Si2Cl6 on clean Ge(100)-p(2×2) with buckled dimers, associative (non-dissociative) adsorption at 0.78 nm⁻²
functional: r²SCAN+rVV10
remark: at best metastable, as a reacted form is lower in r2SCAN+rVV10
shortest bond from adsorbate Cl to surface Ge: 2.50 Å
shortest bond from adsorbate Si to surface Ge: 2.42 Å
largest change in Si-Cl bond length on adsorption: 0.193 Å
largest change in Si-Si bond length on adsorption: 0.089 Å